According to rev-vdW-DF2//r²SCAN+rVV10, the reaction Hf* + 4 F* + 4 CH3COOH(g) → Hf vacancy + Hf(CH3COO)4(g) + 4 HF(g) at a top Hf atom (originally bonded to 6 F; already out on the surface, 6.3 Å from its lattice site) on m-HfO2(-111) fluorinated to 18.3 F per nm² (in a rebuilt form of the surface, 1.31 nm² cell) (remark: r2SCAN+rVV10 missed its lab check on which materials etch; the surface has many rebuilt forms, and lower ones may exist; the surface is metastable, as it has a lower form) has a total reaction energy per atom removed of 2.56 eV.

At the HSE06-D3(BJ)//r²SCAN+rVV10 level, the reaction Al* + 3 F* + H2(g) → Al vacancy + AlHF2(g) + HF(g) at a top Al atom (originally bonded to 6 F) on six-coordinate site of α-AlF3(01-12) (1.92 nm² cell) (remark: r2SCAN+rVV10 missed its lab check on which materials etch) shows a total reaction energy per atom removed of 6.74 eV.

According to r²SCAN+rVV10, the etch reaction GaF3(s) + 3 C2H6(g) → Ga(C2H5)3(g) + 3 HF(g) of solid GaF3 (space group R-3c) has a total reaction energy per atom removed of 6.13 eV.

At the RPBE//r²SCAN+rVV10 level, the reaction Hf* + 4 F* + 2 H2O(g) → Hf vacancy + HfF2(OH)2(g) + 2 HF(g) at a top Hf atom (originally bonded to 6 F) on HfF4(100) facet (1.52 nm² cell) (remark: r2SCAN+rVV10 missed its lab check on which materials etch) shows a total reaction energy per atom removed of 1.92 eV.